r2SCAN+U gives CsF6FeRb in I-4m2, #119 an electron effective mass in the ab plane of 5.2 m_e and an electron effective mass along the c axis of 4.0 m_e.

DFT-r2SCAN gives Li2EuGeSe4 in I-42m a largest sphere-integrated spin magnetic moment of 6.90 μB.